First-principles data

fully strained Al<sub>0.5</sub>Ga<sub>0.5</sub>N epilayer on GaN(0001), Al atom (bonded to 4 N at 1.89 to 1.91 Å; 6.0 Å into the Al0.5Ga0.5N from the interface at the N face (000-1) of GaN) in a stack | DFT-HSE06 (remark: one small model of the interface; the alloy is an ordered stand-in) | Al IAO charge (ground state) 1.08 e
Al<sub>2</sub>O<sub>3</sub>/As-terminated In<sub>0.5</sub>Ga<sub>0.5</sub>As(001), Al atom (bonded to 4 O at 1.77 to 1.78 Å; 4.5 Å into the amorphous Al2O3 from the interface) in a stack | DFT-HSE06 (remark: one small model of the interface; the alloy is an ordered stand-in) | Al IAO charge (ground state) 1.34 e
a-Al<sub>2</sub>O<sub>3</sub> on a-In<sub>3</sub>GaZn<sub>2</sub>O<sub>8</sub>, Al atom (bonded to 5 O at 1.79 to 1.98 Å; 0.8 Å into the amorphous Al2O3 from the interface) in a stack | DFT-HSE06 (remark: one small model of the interface) | Al IAO charge (ground state) 1.27 e
orthorhombic HfO<sub>2</sub>(100)/amorphous Al<sub>2</sub>O<sub>3</sub> stack, Al atom (bonded to 6 O at 1.79 to 2.18 Å; 0.8 Å into the amorphous Al2O3 from the interface) in a stack | DFT-HSE06 (remark: one small model of the interface) | Al IAO charge (ground state) 1.21 e
bixbyite-In<sub>2</sub>O<sub>3</sub>(001)/a-Al<sub>2</sub>O<sub>3</sub> heterostructure, Al atom (bonded to 6 O at 1.78 to 2.26 Å; 5.7 Å into the amorphous Al2O3 from the interface) in a stack | DFT-HSE06 (remark: one small model of the interface) | Al IAO charge (ground state) 1.26 e
Al<sub>2</sub>O<sub>3</sub> film on the Al<sub>0.25</sub>Ga<sub>0.75</sub>N(0001) substrate, Al atom (bonded to 3 O at 1.77 to 1.81 Å and 1 N at 1.89 Å; 1.0 Å into the amorphous Al2O3 from the interface at the N face (000-1) of Al0.25Ga0.75N) in a stack | DFT-HSE06 (remark: one small model of the interface; the glass has partly ordered) | Al IAO charge (ground state) 1.27 e
fully strained Al<sub>0.25</sub>Ga<sub>0.75</sub>N epilayer on GaN(0001), Al atom (bonded to 3 N at 1.85 Å; 2.1 Å from the defect's centre; 1.2 Å into the Al0.25Ga0.75N from the interface at the N face (000-1) of GaN) at an N vacancy (charge +1; 0.9 Å into the GaN from the interface at the N face (000-1) of GaN) in a stack | DFT-HSE06 (remark: one small model of the interface; the alloy is an ordered stand-in) | Al IAO charge (ground state) 1.01 e
Al<sub>2</sub>O<sub>3</sub>/Si(001) stack, Al atom (bonded to 5 O at 1.80 to 1.96 Å; 3.9 Å into the amorphous Al2O3 from the interface) in a stack | DFT-HSE06 (remark: one small model of the interface) | Al IAO charge (ground state) 1.35 e